Computed values

Q: What does PET-MAD-S 1.6 (machine-learned potential) give for rhombohedral FrKF2 (space group R-3m) (remark: without LO-TO splitting)?
A: The highest optical phonon frequency at Γ is 211 cm-1.

Q: What does r²SCAN give for trigonal NbTi3Sb2P2 (space group P3m1) (+3% uniaxial strain along [0001])?
A: The frequency of the lowest Γ-point optical mode (negative values denote imaginary frequencies) is 93.31 cm-1.

Q: What does r²SCAN give for tetragonal Cs2RuBrCl5 (space group I4mm) (remark: doubtful: the run may have ended in a false, metastable or unconverged electronic or spin state)?
A: The calculated band-gap energy is 0.00 eV.

Task: estimate the r2SCAN0 result for SnGeBi2Te5 (space group R3m).
Answer: calculated band-gap energy 0.93 eV

Q: What does r²SCAN give for rhombohedral Cd2Mg3SSe4 (space group R3m)?
A: The cell volume per atom is 26.6 Å^3/atom.

Q: What does PET-OMat-S (machine-learned potential) give for cubic Sc3GaO (space group Pm-3m) (remark: without LO-TO splitting)?
A: The highest optical phonon frequency at Γ is 499 cm-1.

Task: estimate the SCAN0 result for trigonal In4Ga2P5As (space group P3m1).
Answer: calculated direct band gap 1.739 eV

Task: estimate the mBEEF result for tetragonal Na2ZnSiS4 (space group I-4).
Answer: average electron effective mass 0.35 m_e

Q: What does HSE give for tetragonal Ti4NiCu (space group P4/mmm)?
A: The calculated band-gap energy is 0.00 eV.

Q: What does r²SCAN give for tetragonal CdHg4Se5 (space group I-4)?
A: The density is 7.394 g/cc, the average distance from each atom to its closest neighbor is 2.667 Å, the cell parameter a is 9.761 Å, the unit cell dimension c is 6.173 Å and the mean distance between the cadmium site and the 4 closest atoms is 2.657 Å.

Q: What does PET-OMat-S+D3(BJ) (machine-learned potential) give for triclinic YBrCl2 (space group P1)?
A: The cell volume per atom is 31.6 Å^3/atom.

Task: estimate the r2SCANh result for tetragonal MgCuP (space group P4/nmm).
Answer: cell volume per atom 14.9 Å^3/atom

Task: estimate the r²SCAN result for orthorhombic NaAlH4 (sodium aluminium hydride) (space group Cmcm).
Answer: E_f -0.19 eV per atom
In the lab, NaAlH4 (I41/a) shows a formation enthalpy of -27 kcal/mol (298 K).

Task: estimate the HSE06+BSE result for trigonal Li2TiF6 (lithium hexafluorotitanate) (space group P-31m) (+1.12% shear strain between [0001] and [1-100]).
Answer: lowest direct exciton binding energy 3.316 eV, excitation energy of the lowest-lying bright excitonic state 4.792 eV and index of refraction n at a wavelength of 589 nm accounting for electron-hole attraction 1.666

Q: What does MS-B86bl give for MoNi2Cu (space group P4/mmm)?
A: The E_f is 0.01 eV per atom.

Task: estimate the LDA result for Ta2CO (space group P3m1).
Answer: calculated band-gap energy 0.00 eV